Computed values

SmPd2Pb in Fm-3m, (331) surface
functional: r2SCAN meta-GGA
work function Φ: 3.8 eV

monoclinic indium monoselenide (InSe) in C2/c, no. 15, spin-unpolarized
functional: r²SCAN+rVV10
ρ: 5.46 g/cm3
cohesive energy per atom: 3.20 eV per atom
observed: InSe (phase not stated): density 5.55 g/cm³

rhombohedral zinc zirconate (ZnZrO3) in R-3, no. 148
functional: HSE06 hybrid DFT
computed bandgap energy: 5.7 eV

tetragonal ordered Ba0.5Ca0.5Pd2Si2 in P4/nmm, no. 129
functional: r2SCAN meta-GGA
atomic volume: 19 Å³ per atom

Ta4Ge2C3 in P-3m1
functional: a learned potential, on a structure that the potential relaxed and DFT didn't
mean atomic volume of the structure optimised with a machine-learned potential and not with DFT: 13.12 Å³ per atom
MLIP formation energy (MLIP-relaxed structure, no DFT relaxation): -0.545 eV per atom
MLP-predicted formation energy with respect to competing phases for a structure relaxed by the MLP only, without DFT: 45 meV per atom

cubic ordered Mg0.9375Zn0.0625S in Im-3m, no. 229
functional: r²SCAN, averaged at 300 K, over all directions
direction-averaged hole mass: 1.01 m0

tetragonal Zr5Ge4 in P41212, no. 92, (210) surface plane
functional: r2SCAN meta-GGA
work function Φ: 3.8 eV

triclinic Ta3Sb5O16 in P1, no. 1
functional: r2SCAN meta-GGA
atomic volume: 13 Å³ per atom

monoclinic Zr2NiTe4 in C2/m, no. 12
functional: r2SCAN meta-GGA
heat of formation: -0.8 eV per atom

rhombohedral MoMn3O6 in R3, no. 146
functional: a learned potential, on a structure that the potential relaxed and DFT didn't
mean atomic volume of the structure optimised with a machine-learned potential and not with DFT: 11.30 Å³ per atom
MLIP formation energy (MLIP-relaxed structure, no DFT relaxation): -2.061 eV per atom
MLP-predicted formation energy with respect to competing phases for a structure relaxed by the MLP only, without DFT: 40 meV per atom

monoclinic ordered Ta4Se0.5S0.5 in Cm, no. 8
functional: r2SCAN meta-GGA
net spin moment: 0.0 Bohr magnetons per atom

cubic ZnRa2TeO6 in Fm-3m, no. 225
functional: r2SCAN meta-GGA
heat of formation: -2.1 eV per atom

BaBPO5 in P3221
functional: DD-RSH-CAM with spin-orbit coupling
computed bandgap energy: 10.0 eV

AgBe2AlTe4 in I-4, (110) surface, slab: large
functional: the study of adsorption in HSE06+D4 (starting from r²SCAN+rVV10's structures)
energy of adsorption of CO from the D4-corrected HSE06 hybrid functional: -0.97 eV

Ba2Zn in I4/mmm, (001) surface
functional: r2SCAN meta-GGA
r²SCAN adsorption energy E_ads of molecularly adsorbed N2: -0.67 eV

monoclinic Sn2Ba5O9 in C2, no. 5, (101) surface plane
functional: r2SCAN meta-GGA
surface energy per unit area: 0.6 J m-2